First-principles data

We ran r2SCAN on Mn on Ga's site next to Si on Ga's site in wurtzite GaN [P63mc] (charge 0, Cs symmetry, local vibrational mode: the 3rd highest of 8, mainly a stretch of N-Si) (remark: may lie within the host's longitudinal optical band) and found that its share of the mode's kinetic energy (on an N 1.78 Å from the defect's Si, the higher in share of 2 such) is 0.46, its share of the mode's kinetic energy (on an N 1.78 Å from the defect's Si, the lower in share of 2 such) is 0.21 and its share of the mode's kinetic energy (on the defect's Si) is 0.13.